Task: estimate the r2SCAN+rVV10 result for C19H16N2 (P-1).
Answer: mean Bader basin volume (C) 10.3 Å³, mean Bader basin volume (H) 6.7 Å³ and mean Bader basin volume (N) 14.5 Å³

Task: estimate the r2SCAN+rVV10 result for TaBSe (R-3m).
Answer: mean Bader basin volume (Ta) 12.1 Å³, mean Bader basin volume (B) 8.8 Å³ and mean Bader basin volume (Se) 24.2 Å³

Q: What does r2SCAN+U give for Rb2Pu2O7 (Imma)?
A: The mean Bader basin volume (Rb) is 25.1 Å³, the mean Bader basin volume (Pu) is 14.2 Å³ and the mean Bader basin volume (O) is 15.8 Å³.

Q: What does r2SCAN+rVV10 give for CuAlSe2 (copper aluminum diselenide) (P4_2/m)?
A: The mean Bader basin volume (Cu) is 19.6 Å³, the mean Bader basin volume (Al) is 6.1 Å³ and the mean Bader basin volume (Se) is 37.1 Å³.

Task: estimate the r2SCAN result for CsPbPO4 (Pnma).
Answer: mean Bader basin volume (Cs) 34.7 Å³, mean Bader basin volume (Pb) 23.7 Å³, mean Bader basin volume (P) 2.9 Å³ and mean Bader basin volume (O) 16.7 Å³

Task: estimate the r2SCAN result for VMo2 (Cmcm).
Answer: mean Bader basin volume (V) 10.8 Å³ and mean Bader basin volume (Mo) 16.7 Å³

Q: What does r2SCAN give for KTeF5 (potassium pentafluorotellurate) (Pbcm)?
A: The mean Bader basin volume (K) is 18.8 Å³, the mean Bader basin volume (Te) is 18.2 Å³ and the mean Bader basin volume (F) is 16.0 Å³.

Task: estimate the r2SCAN result for Y4Rh7Bi6 (Im-3m).
Answer: mean Bader basin volume (Y) 15.4 Å³, mean Bader basin volume (Rh) 20.7 Å³ and mean Bader basin volume (Bi) 24.9 Å³